DFT results

With MGGAC, we obtain for Lu$_{4}$S$_{4}$TeSe in C2/m, monoclinic a hole effective mass (harmonic mean over directions) of 0.773 mₑ.

Calculations on Na$_{5}$CuO$_{4}$ in C2/m, monoclinic with PBEsol+DMFT yield a largest persistent d-electron local moment in the paramagnet of 0.019 μB and a largest unscreened (instantaneous) d-shell local moment of 0.809 μB.

With rMS-RPBEl, we obtain for PbB2Se4 in I422 an atomic volume of 23.0 Å³ per atom.

With r2SCAN, we obtain for Al$_{2}$GeS in I$\bar{4}$2d, tetragonal ((110) in-plane biaxial strain of -1%) an atomic volume of 21.6 Å³ per atom.